tetragonal BIT, at 7.5 gigapascals by HSE06 (remark: doubtful: the result may have an error that comes from the set-up or the analysis) → median of the energy distribution of optical transitions 7.248 eV
AlScGa4Y2N8 in Amm2, orthorhombic, -1% axial strain in the [001] direction by PBEsol → median of the energy distribution of optical transitions 5.788 eV, energy relative to the unstrained structure 0.208 meV/atom, tension-positive uniaxial stress -0.458 GPa
TiPtO4 in P2/m by r²SCAN+D3(BJ) → median of the energy distribution of optical transitions 4.786 eV, energy per atom referenced to the Imm2 structure -7.84 meV/atom
Sc4P2SbAsO16 in Immm, orthorhombic, -1.2% axial strain in the [010] direction by r2SCAN → median of the energy distribution of optical transitions 9.350 eV, energy relative to the unstrained structure 1.962 meV/atom, tension-positive uniaxial stress -4.577 GPa
Cu2SiSe3 in Cc, monoclinic by PBEsol → median of the energy distribution of optical transitions 3.051 eV
LiHSe in Cc by PBEsol → median of the energy distribution of optical transitions 6.693 eV
LiNaGeTeO6 in R3, rhombohedral, at the lattice parameters of NaLiTiTeO6 by HSE06+BSE → median of the energy distribution of optical transitions 9.125 eV
MgB2GeO6 in R-3, rhombohedral, at 8 gigapascals by PBEsol → median of the energy distribution of optical transitions 11.83 eV
Ba5Sb2OSe in P4/mmm, tetragonal, at the lattice parameters of Ba5Bi2OSe by PBEsol → median of the energy distribution of optical transitions 3.131 eV
Ni2Se3 in Cmcm, orthorhombic, at the lattice parameters of Pd2Se3 by rev-vdW-DF2 → median of the energy distribution of optical transitions 1.572 eV
double perovskite Sr2AlTaO6 in Fm-3m, +2% uniaxial strain along [110], other dimensions held by r2SCAN → median of the energy distribution of optical transitions 9.559 eV, energy relative to the unstrained structure 4.726 meV/atom, tension-positive uniaxial stress 6.675 GPa
B4P2AsSb in P3m1, trigonal by r2SCAN → median of the energy distribution of optical transitions 5.825 eV
TiSn3SSe7 in Pm, -2.4% biaxial strain in the (001) plane, other dimensions held by MGGAC (remark: doubtful: so small a gap may close between the k-points) → median of the energy distribution of optical transitions 4.361 eV
ZnBaGeS4 in P21/m, monoclinic by PBEsol → median of the energy distribution of optical transitions 5.808 eV
C2H3AgClN in P21/m, monoclinic by rev-vdW-DF2 → median of the energy distribution of optical transitions 7.816 eV
Hg4Se3S in P-1, triclinic by HSE06+D3(BJ) → median of the energy distribution of optical transitions 5.102 eV
GeSiO3 in Pm-3m, cubic, at the lattice parameters of GeTiO3 by PBEsol → median of the energy distribution of optical transitions 5.159 eV
CaBeO2 in I-42d, tetragonal by revTPSS → median of the energy distribution of optical transitions 9.335 eV
InAlLa2O6 in R-3, rhombohedral, at the lattice parameters of La2ScAlO6 by PBEsol → median of the energy distribution of optical transitions 8.454 eV
zircon-type ScVO4 in I41/amd by r2SCAN → median of the energy distribution of optical transitions 6.852 eV
KHSe in Cc, monoclinic by PBEsol → median of the energy distribution of optical transitions 7.027 eV
AuS2Cl in C2221, +1% uniaxial strain along [100], other dimensions held by r²SCAN+D3(BJ) → median of the energy distribution of optical transitions 2.468 eV, energy relative to the unstrained structure 0.780 meV/atom, tension-positive uniaxial stress 1.170 GPa
magnesium diarsenate in C2/m, monoclinic, at the lattice parameters of Mg2Ta2O7 by PBEsol → median of the energy distribution of optical transitions 8.794 eV
TiCa2GeO6 in I4/m, tetragonal by TASK → median of the energy distribution of optical transitions 9.053 eV